Calculated properties

LAK gives a V_O defect in the TiN(001)–m-ZrO$_2$(010)–TiN(001) sandwich (within the monoclinic ZrO$_2$ layer, d = 9.9 Å from the electrode's outermost plane, interface 2, 3 Zr neighbours, 9.2×10¹³ cm^-2) (remark: one site in one model; not checked against measurements) a scavenging energy to move this site's O into the electrode (negative if favourable) (on an inner site of the electrode's N in its middle plane, which is pushed towards the interface or into it) of 8.01 eV.
rev-vdW-DF2 gives a 4-monolayer MoS$_2$ film stacked AbA, CaC, BcB, CbC from bottom to top (site letters run upward through the stack, cations lowercase and anions uppercase) (remark: not checked against measurements; this method probably binds layers somewhat too strongly) an interlayer binding energy per van der Waals gap of 22.69 meV Å⁻².
DD-r2SCAN predicts that the Sr$_{Zr}$–V$_{O}$ complex in monoclinic ZrO$_2$ (lowest formation energy configuration for each q) (remark: not checked against measurements) has a relaxation volume ΔV$_{rel}$ of the -1 charge state, Fermi energy at the valence band edge of 8.2 Å3 and a relaxation volume for q = -1, E$_F$ at the CBM of 7.9 Å3.
r2SCAN on HSE06 geometries predicts that Ag on Hf's site in HfZrO4 (Pc) (polar orthorhombic phase, Hf and Zr in alternate (001) planes, charge +1, spin 1, about C1 symmetry, nucleus: Zr with 7 O at 2.02 to 2.26 Å, 4.37 Å from the atom with the most spin) (remark: not checked against measurements; a lower, rearranged state exists) has a C$_Q$(⁹¹Zr) of -37.1 MHz.
r2SCAN predicts that GaP:Si (F-43m, N_Si = 3.9×10²⁰ cm⁻³, 1.56% of Ga sites) (periodic dopants in charge state q = 0, undoped lattice parameters from r2SCAN, w/o SOC) (remark: the same calculation in HSE06 missed its lab check; the sampled k-points may miss some valleys) has an optical effective mass m*$_{opt}$ of the dopant-free host with as many extra electrons and a uniform neutralizing background of 0.396 m_e and an unscreened plasma energy ħω_p of the undoped host at the same electron density in jellium of 1.16 eV.
r2SCAN ΔSCF on r2SCAN+rVV10 geometries gives a surface Al atom (bonded to 3 O, and to 2 O of the adsorbate; 0.5 Å below the adsorbate-free surface's top heavy atom) beside reacted acetylacetone (enol) (split into C5H7O2 (on Al) and H (on O)) on bare non-crystalline Al$_2$O$_3$ (surface concentration Γ = 0.90 nm⁻²) (remark: one small patch, and a learned potential made the glass; its calibration, in a metal, may not carry over; other products may be lower) an Al 2p3/2 core ionization energy (relative to the vacuum level of the surface with no adsorbate, calibrated using one experimental peak) of 79.99 eV.
LAK on r2SCAN geometries gives an O atom (bonded to 1 In, 1 Ga and 2 Zn; 3.05 Å from the defect) at an O vacancy holding two H (charge +2; as one H on metal and a hydroxyl; the missing O was bonded to 2 In and 2 Zn; nearest metals In at 1.9 Å, Zn at 2.1 Å, Zn at 2.2 Å, Ga at 3.1 Å and In at 3.2 Å) in a-InGaZnO (In:Ga:Zn = 1:1:4) (remark: such values missed their lab check; a learned potential made the glass) a ¹⁷O C_Q of 3.06 MHz.
r2SCAN gives an O atom (of a hydroxyl; neighbours Zn at 1.94 Å (which has 5 O), In at 2.13 Å (4 O); H at 0.977 Å; 0.98 Å from the defect) at interstitial H (charge -1; as a hydroxyl; nearest metals Zn at 2.3 Å, Zn at 2.4 Å, Ga at 2.6 Å, In at 2.6 Å and In at 3.0 Å) in a-InGaZnO (In:Ga:Zn = 1:3:2) (remark: not checked against measurements; a learned potential made the glass; metals trap two of the electrons, and in HSE06 such forms are almost never as stable as charge +1; without the cell's charged background, about 0.2 eV higher per unit of positive charge; with the core hole its sign may differ) an initial-state oxygen 1s core-electron binding energy minus its mean value in the film without defects of -0.16 eV and an initial-state contribution to the O 1s binding energy shift, referenced to the same atom with no defect present of 0.83 eV.
ωB97X-D3(BJ) gives the reaction of Sn(OH)Cl$_3$ with H$_2$O to form Sn(OH)$_2$Cl$_2$ and HCl in the gas phase a Sn–Cl bond distance (reacting bond, first reactant) of 2.28 angstrom, a MBO(Sn–Cl) for the reacting bond in the first reactant of 1.04, a Hirshfeld charge of Sn in the first reactant of 0.63 e, a separation between the H and O atoms of the second reactant's reacting bond of 0.96 angstrom and a second-reactant Mayer bond order for the H–O bond that undergoes reaction of 1.00.
r2SCAN predicts that an O atom (bonded to 4 Zn; 3.48 Å from the defect) at interstitial H (charge +1; as a hydroxyl; nearest metals Zn at 2.2 Å, Zn at 2.5 Å, In at 2.7 Å, In at 2.8 Å and Zn at 2.8 Å) in non-crystalline In-Zn oxide of metal composition In:Zn = 1:3 (remark: not checked against measurements; a learned potential made the glass; without the cell's charged background, about 0.2 eV higher per unit of positive charge; with the core hole its sign may differ) has an initial-state oxygen 1s core-electron binding energy minus its mean value in the film without defects of 0.08 eV and an initial-state contribution to the O 1s binding energy shift, referenced to the same atom with no defect present of 0.11 eV.
rev-vdW-DF2 predicts that the reaction HfCp2Cl2* → HfCpCl2* + (Cp)* on Si-terminated HfSi(210) (axes b < c < a) (remark: this method missed its lab check; DFT didn't follow the whole path) has a barrier height from the adsorbed reactant to the transition state of 0.90 eV and a transition-state energy relative to the gas-phase reactant of -1.05 eV.
rev-vdW-DF2 gives the reaction H2* + Cl* → HCl* + H* on Al/Cu-terminated η2-CuAl(001) (axes b < c < a) (remark: not checked against measurements) a ΔE of reaction with adsorbates at infinite separation of 1.30 eV.
harmonic transition-state theory on RPBE//rev-vdW-DF2 predicts that the reaction Ti(N(CH3)2)2Cl2* → Ti(N(CH3)2)2Cl* + Cl* on Al-terminated Al3Ti(110) precovered with 17.1 H per nm² (lateral cell area: 1.4 nm²) (remark: the barrier may be far too high, as the path may not begin at the reactant's lowest pose; the layer rearranges into a higher form than its reference, and a lower one may exist; the search may have missed a lower arrangement of the layer; any barrier to entering the layer is left out; may be too fast, as any rise to the separated fragments isn't counted) has a log10 γ (reaction probability per gas-phase collision with the surface, no blocking by the layer, 300 °C) of -12.0.
rev-vdW-DF2//r2SCAN+rVV10 predicts that the reaction Hf* + 4 F* + 2 Zn(C2H5)2(g) → Hf vacancy + HfF2(C2H5)2(g) + 2 ZnF(C2H5)(g) at a top Hf atom (originally bonded to 6 F) on HfF4(-111) (1.78 nm² cell) (remark: r2SCAN+rVV10 missed its lab check on which materials etch) has an overall reaction energy, normalized per atom removed of 4.53 eV.
LAK on r2SCAN geometries gives an O atom (bonded to 2 Ga and 1 Zn; to 3 Ga without the defect; 3.90 Å from the defect) at an O vacancy with one H 2.4 Å away (charge -1; as H on metal; the missing O was bonded to 3 Ga; the metals nearest to the vacant site are Ga at 1.4 Å, Zn at 2.0 Å, Ga at 2.3 Å, Zn at 3.0 Å and Ga at 3.2 Å) in amorphous In-Ga-Zn oxide (In:Ga:Zn = 1:2:1) (remark: such values missed their lab check; a learned potential made the glass; metals trap two of the electrons, and in HSE06 such forms are almost never as stable as charge +1) a ¹⁷O C_Q of 4.16 MHz.
r2SCAN ΔSCF on r2SCAN+rVV10 geometries gives a surface Si atom (bonded to Si and 2 Ge, and to N of the adsorbate; 0.5 Å below the adsorbate-free surface's top heavy atom) beside reacted Sn(NMe2)4 (split into C6H18N3Sn (on Ge and Si) and C2H6N (on Si)) on bare Si0.5Ge0.5(100), with buckled dimers (p(2×2)) (coverage 0.82 per nm²) (remark: its lab check passed, but had no case like this; one random arrangement of the alloy; other products may be lower) a Si 2p3/2 core ionization energy (relative to the vacuum level of the surface with no adsorbate, calibrated using one experimental peak) of 104.68 eV, a ΔBE(Si 2p3/2) vs. the substrate peak of 0.47 eV, an initial-state term of ΔE$_B$(Si 2p3/2) relative to the substrate line of 0.32 eV and a final-state contribution to the Si 2p3/2 core-level shift relative to the substrate peak of 0.15 eV.
r2SCAN predicts that a Ga atom (neighbours O at 1.84, 1.88, 1.94 and 1.94 Å; nearest metal Ga at 3.17 Å; 1.95 Å from the defect) at an O vacancy (charge +2; the missing O was bonded to 2 Ga and 2 Zn; nearest metals Ga at 2.0 Å, Zn at 2.4 Å, Ga at 2.8 Å, Zn at 2.9 Å and Zn at 3.3 Å) in amorphous In-Ga-Zn oxide (In:Ga:Zn = 1:4:1) (remark: such values missed their lab check; a learned potential made the glass) has a C_Q(⁷¹Ga) of 41.9 MHz and an asymmetry parameter η of the electric field gradient tensor of 0.17.
ωB97M-V/C-PCM//B3LYP-D4 predicts that water-induced Al–N bond scission in aqueous Al(NH$_2$)$_2$(NH$_3$)-NHAl(NH$_2$)$_2$(NH$_3$) (a molecular model of AlN) (neat H₂O, hydrolytic route, 3 added explicit H₂O) (remark: this method missed its lab check; includes the metal's uptake of water; the metal may hold too few waters; forms with a further bridge, which can be much lower, were left out) has a free energy of the pre-reaction complex with respect to the isolated reactants at 25 °C of -169.5 kJ/mol, a Gibbs free energy of activation for Al–N bond cleavage at 25 °C relative to the separated reactants of -138.0 kJ/mol and a product-complex free energy at 25 °C, referenced to the free reactants of -192.9 kJ/mol.
r2SCAN predicts that cleavage along the (10$\bar{1}$0) plane of Pd$_2$Si (P$\bar{6}$2m, No. 189) (Fe$_2$P-type structure, cleaved across a 1.49 Å interplanar gap, Pd+Si-terminated on one face and Pd-terminated on the other) (remark: not checked against measurements; may depend on the slab's thickness; the slab may have begun to change phase, so it may depend on the thickness) has a relaxed W$_{sep}$ (1×1 cell, total for the two surfaces) of 3.09 J/m^2.
r2SCAN + harmonic transition-state theory predicts that C diffusing interstitially in TaN (P$\bar{6}$2m, No. 189) (parallel to [001], the direction of highest diffusivity, at equilibrium C replaces one N and pushes it off its site) (remark: not checked against measurements; the lowest interstitial has a host atom off its site, which may take a high barrier to reach; in the undisturbed crystal it would dissolve less, bind to vacancies much more strongly and perhaps move faster; one saddle of the network is mostly a move of host atoms, with an assumed prefactor; a lower path may have been missed; most of the impurity would be trapped at vacancies, so a measured diffusivity would be lower; reaching this path from the most stable site may cost more) has a log10 of the diffusion coefficient in m²/s at 100 °C of -72.2, a log10 of the diffusion coefficient in m²/s at 400 °C of -43.3, a log10 of the diffusion coefficient in m²/s at 800 °C of -29.8, an activation energy for diffusion from the Arrhenius slope at 400 °C of 4.81 eV and a log10 of the diffusion pre-exponential factor D$_0$ (m²/s) at 400 °C of -7.3.
r2SCAN+rVV10//rev-vdW-DF2 gives SiH$_3$SiH$_2$(ads) on F-precovered Mo(321) with an F areal density of 10.8 × 10^14 cm⁻² (lateral cell area: 1.11 nm²) (remark: the same calculation in rev-vdW-DF2 missed its lab check on clean surfaces; an adsorbed state may be short-lived; an adsorbate has partly split) a ΔE$_{ads}$ relative to the clean surface (positive = weaker adsorption) of 2.78 eV.
rev-vdW-DF2 gives the reaction Si$_2$H$_6$* + F* → SiH$_3$SiH$_2$* + HF* on Si-terminated C54-TiSi$_2$(111) precovered with 15.4 F per nm² (lateral cell area: 1.36 nm²) (remark: this method missed its lab check on clean surfaces' barriers; the layer has a lower arrangement that the search missed; the surface itself rearranges; the layer rearranges into a lower form than its reference; may include a further rebuilding of the surface; it binds differently on the clean surface) a transition-state energy relative to that on the clean surface, both referenced to the gas phase of 0.64 eV.
B3LYP-D4/C-PCM gives the first intermediate in the aqueous cleavage of the Si-N bond of Si(NH2)2F-N(SiH3)2 (a cluster model of silicon nitride) by HO2⁻ (keeping its O-O bond) (3 further explicit waters, etchant at 1 mol/L, associative path; at this point: adduct) a Si–N distance to the leaving group of 1.773 angstrom, a Si–O distance to the incoming group of 1.794 angstrom and a ∠(new ligand–central atom–leaving group) of 94 °.
G0W0@ωB97X-D3(BJ)//ωB97X-D3(BJ) gives gaseous RuCl(CO) (name: carbonylchlororuthenium) (remark: not checked against measurements; a ground state's spin is unsure) a negative of the energy of occupied level 7 relative to vacuum, counted from the highest, degenerate levels grouped of 11.9 eV, a negative of the energy of occupied level 8 relative to vacuum, counted from the highest, degenerate levels grouped of 12.3 eV, a negative of the energy of occupied level 9 relative to vacuum, counted from the highest, degenerate levels grouped of 16.6 eV, a negative of the energy of occupied level 10 relative to vacuum, counted from the highest, degenerate levels grouped of 16.7 eV, a negative of the energy of occupied level 11 relative to vacuum, counted from the highest, degenerate levels grouped of 19.7 eV and a negative of the energy of occupied level 12 relative to vacuum, counted from the highest, degenerate levels grouped of 23.3 eV.
HSE06 predicts that O interstitial (O_i) near the interface, m-HfO$_2$(001) on a-SiO$_2$ (2.1 Å into the monoclinic HfO2 from interface 1, bonded to 1 O at charge +2, bonded to 1 Hf + 2 Si at charge -2) (remark: one site in one model; includes a wider rearrangement of the stack; the defect moves or rebonds away from this site; not converged with the cell's size; its depth differs with its charge; this method missed its lab check) has a CTL (+2/0) relative to the m-HfO$_2$ VBM of 1.85 eV, an E$_{CBM}$(monoclinic HfO$_2$) − ε(+2/0) of 3.83 eV, a defect level (+2/0) above E$_V$ of a-SiO$_2$ of 2.39 eV and an E$_c$ − E(+2/0), amorphous SiO$_2$ of 5.08 eV.
RPBE//r2SCAN+rVV10 predicts that the etch step (*O)3SiF + Cl(g) → (*O)2SiClF + *O• (Cl• breaking the Si-O back bond, from the Si side) on amorphous SiO$_2$ with 4.1 F/nm² (bonded neighbors of one Si in the initial state: F (1.56 Å), O (1.61 Å), O (1.62 Å), O (1.63 Å), lateral cell area 1.45 nm²) (remark: r2SCAN+rVV10 missed its lab check on barriers; one patch of a glass that a learned potential made; one site of one small amorphous model; semilocal DFT tends to lower or remove radicals' barriers; the surface is metastable, as it has a lower form; without the halogen atom's spin-orbit coupling) has an energy of the TS referenced to the separated reactants of 1.01 eV.
PBE0-D3(BJ)//ωB97X-D3(BJ) gives the gas-phase oxidative addition IrCl3 + SiH2Cl2 → Ir(SiH2Cl)Cl4 (remark: the same calculation in ωB97M-V missed its lab check on activation energies; strong spin-orbit coupling is left out) a Δ‡H at 298 K (triplet PES, referenced to separated reactants) of -18.2 kJ/mol.
r2SCAN molecular dynamics predicts that the recoil ejection of Mg from the surface of initially bare MgO(100), then modified (O replaced by 2 F: 2.8 per nm²) (kick along the outward normal to the Mg atom, which has 4 Mg-F bonds to the surface and is outermost, 1.41 nm² cell at 0 K, one trajectory after a recoil of 16.22 eV) has a restoring force on Mg at 46.64 fs of 1.63 eV/Å and a restoring force on Mg at 56.58 fs of 1.24 eV/Å.
LAK on r2SCAN geometries gives an O atom (of a hydroxyl; neighbours Zn at 1.93 Å (which has 5 O), In at 2.10 Å (6 O); H at 0.973 Å; 0.97 Å from the defect) at interstitial H (charge +1; as a hydroxyl; nearest metals Zn at 2.6 Å, Ga at 2.8 Å, In at 2.8 Å, In at 2.8 Å and Ga at 2.9 Å) in amorphous In-Ga-Zn oxide (In:Ga:Zn = 2:1:3) (remark: such values missed their lab check; a learned potential made the glass; includes a lasting rearrangement of the glass; the sign means little, as η is near 1) a ¹⁷O C_Q of -6.09 MHz and an asymmetry parameter η of the electric field gradient tensor of 0.97.
r2SCAN+rVV10//rev-vdW-DF2 gives the surface reaction CH$_3$OH(ads) → CH$_2$OH(ads) + H(ads) on Ir(211) precovered with 1.6 ethylcyclopentadienyl groups per nm² (lateral cell area: 1.82 nm²) (remark: the same calculation in rev-vdW-DF2 missed its lab check on clean surfaces' barriers; the barrier may be too high, as the path starts above the reactants' lowest state; any barrier to entering the layer is left out) a transition-state energy relative to the gas-phase reactant of -0.48 eV.
binary-encounter-Bethe (BEB) theory on G0W0 levels//ωB97X-D3(BJ) gives gaseous PH2(vinyl) (name: vinylphosphine) (remark: not checked against measurements) an incident electron energy at maximum ionization cross section of 66 eV.
DD-r2SCAN gives Rh on Ga's site in zinc-blende GaAs (F-43m) (net spin 0 μB at charge +2 and 1 μB at charge +1) (remark: such barriers missed their lab check, and real ones can be far lower) a classical hole trapping barrier from configuration-coordinate potential energy curves, defect charge +1 before capture of 0.02 eV and a Marcus activation energy for hole capture by the defect in charge state +1 of 0.02 eV.